Calculated properties

Formula	Space group	System	Theory	Remark	Result
TaSbO₅	Pmc2₁, #26	-	LAK	-	hole conductivity effective mass (directional harmonic mean) 2.118 mₑ
MgCu₂TiS₄	I4̄, #82	-	HLE17	-	hole conductivity effective mass (directional harmonic mean) 1.604 mₑ
Hf2SSe3	Pmn21	sheet, 1 layer	LDA	-	hole conductivity effective mass (directional harmonic mean) 0.174 mₑ
WMoSSe₃	P2/m, #10	-	rVV10	-	hole conductivity effective mass (directional harmonic mean) 0.974 mₑ; isotropic shear modulus μ (Hill approximation) 32.92 GPa; Hill Young's modulus EH 81.51 GPa; polycrystalline Poisson's ratio ν (Hill average) 0.238
CsPdBr₃	C2/c, #15	-	N12	doubtful	hole conductivity effective mass (directional harmonic mean) 3.595 mₑ
InAl₂As₃	Cm, #8	-	r2SCAN-L	-	hole conductivity effective mass (directional harmonic mean) 0.228 mₑ
Ga₄SiGeTe₂	I4̄, #82	-	HSE06	-	hole conductivity effective mass (directional harmonic mean) 0.150 mₑ; mixing enthalpy with respect to I4̄2d Ga₂GeTe and I4̄2d Ga₂SiTe 0.125 meV atom⁻¹
Hg₂GeSiP₄	I4̄, #82	-	PBEsol	-	hole conductivity effective mass (directional harmonic mean) 0.136 mₑ; isotropic shear modulus μ (Hill approximation) 40.73 GPa; Hill Young's modulus EH 104.4 GPa; elastic stiffness constant C11 117.8 GPa; elastic stiffness constant C12 60.14 GPa; elastic stiffness constant C13 62.70 GPa
K4TlInCl6	C2/m	-	r2SCAN	doubtful	hole conductivity effective mass (directional harmonic mean) 1.185 mₑ
BaCo₂F₆	P3̄1m, #162	-	HISS	doubtful	hole conductivity effective mass (directional harmonic mean) 7.376 mₑ
Be₈S₇O	Imm2, #44	-	MVS	-	hole conductivity effective mass (directional harmonic mean) 0.766 mₑ; median energy of optical transitions 8.531 eV
Ca₄GeTe₅	I4, #79	-	TPSS	-	hole conductivity effective mass (directional harmonic mean) 0.735 mₑ
Na3Ba3As2Bi	P-62m	-	r2SCAN	-	hole conductivity effective mass (directional harmonic mean) 0.312 mₑ
Fr₃Cu₂AgSb₂	C2/m, #12	-	r2SCAN+SOC	-	hole conductivity effective mass (directional harmonic mean) 0.839 mₑ
Fr2SbAs2	C2/m	-	PBEsol	-	hole conductivity effective mass (directional harmonic mean) 0.436 mₑ; mixing enthalpy with respect to Fmmm Fr₂Sb₃ and Fmmm Fr₂As₃ 14.30 meV atom⁻¹
Li6TaNb4VCo6Al6	P1	-	r2SCAN	doubtful: the gap is so narrow that the bands may be inverted	hole conductivity effective mass (directional harmonic mean) 0.846 mₑ
GaAlSe₃	C2/m, #12	-	vdW-DF-C09	-	hole conductivity effective mass (directional harmonic mean) 1.183 mₑ
Mg₄ZrTiO₈	P1̄, #2	-	r2SCAN	-	hole conductivity effective mass (directional harmonic mean) 0.966 mₑ; mixing enthalpy with respect to C2/m Mg₂ZrO₄ and C2/m Mg₂TiO₄ 8.853 meV atom⁻¹
Rb₄Au₂O	C2/m, #12	-	r2SCAN	-	hole conductivity effective mass (directional harmonic mean) 7.968 mₑ
Mo₂S₃Te	C2/m, #12	atomically thin sheet, thickness of 2 layers	LDA	-	hole conductivity effective mass (directional harmonic mean) 2.606 mₑ
Rb₂PoCl₆	I4/m, #87	-	PBEsol	doubtful	hole conductivity effective mass (directional harmonic mean) 2.222 mₑ
Cu₂ZnSiTe₂Se₂	P1, #1	-	PBEsol	doubtful: the gap is so narrow that the bands may be inverted	hole conductivity effective mass (directional harmonic mean) 0.179 mₑ
InAl₂Ga₃PAs₅	Cm, #8	-	TPSS	-	hole conductivity effective mass (directional harmonic mean) 0.147 mₑ
CdSnAt₄	P2₁/m, #11	-	rVV10	-	hole conductivity effective mass (directional harmonic mean) 0.669 mₑ; isotropic shear modulus μ (Hill approximation) 7.43 GPa; Hill Young's modulus EH 19.70 GPa; highest zone-center phonon frequency of the computed cell 130.1 cm-1; mixing enthalpy with respect to R3̄m CdAt₂ and R3̄m SnAt₂ 7.613 meV atom⁻¹; polycrystalline Poisson's ratio ν (Hill average) 0.325
MgCu2SiS2Se2	Fmm2	-	r2SCAN	-	hole conductivity effective mass (directional harmonic mean) 0.574 mₑ; isotropic shear modulus μ (Hill approximation) 29.22 GPa; Hill Young's modulus EH 77.36 GPa; polycrystalline Poisson's ratio ν (Hill average) 0.324; polycrystalline P-wave velocity 5.205 km s⁻¹; S-wave velocity of the polycrystalline material 2.657 km s⁻¹
CuPN₂	Fdd2, #43	-	PBEsol	doubtful: it relaxed to a cell whose proportions differ from the given one's by over 8%	hole conductivity effective mass (directional harmonic mean) 1.740 mₑ
ScGa₂F₉	P3̄m1, #164	-	LDA	doubtful	hole conductivity effective mass (directional harmonic mean) 2.823 mₑ
CsRb₂K₂LiBi₂	R3̄m, #166	-	AM05	doubtful: the gap is so narrow that the bands may be inverted	hole conductivity effective mass (directional harmonic mean) 0.892 mₑ
Na₂InGaS₄	I4̄, #82	-	PBEsol+D3	-	hole conductivity effective mass (directional harmonic mean) 0.646 mₑ
In₄Al₄PNAs₆	I4̄2m, #121	-	r2SCAN	-	hole conductivity effective mass (directional harmonic mean) 0.185 mₑ; mixing enthalpy with respect to P4̄m2 In₂Al₂PAs₃ and P4̄m2 In₂Al₂NAs₃ -5.961 meV atom⁻¹
Zn₂SiF₈	C2/m, #12	-	AM05	doubtful	hole conductivity effective mass (directional harmonic mean) 3.123 mₑ
SiBiTe₃	P3̄1m, #162	atomically thin sheet, thickness of 2 layers	rVV10	-	hole conductivity effective mass (directional harmonic mean) 0.576 mₑ